Calculated properties

Calculations on a Zn atom (bonded to 4 O; 2.69 Å from the defect) at an O vacancy (charge +2; the missing O was bonded to 1 In and 2 Ga; nearest metals Ga at 2.4 Å, Zn at 2.7 Å, Ga at 2.7 Å, In at 2.8 Å and Zn at 2.8 Å) in amorphous InGaZnO4 generated with a cooling rate of 3 K/ps with HSE06 on r2SCAN geometries (remark: such values missed their lab check; a learned potential made the glass) yield a quadrupole coupling C_Q of ⁶⁷Zn of 32.2 MHz.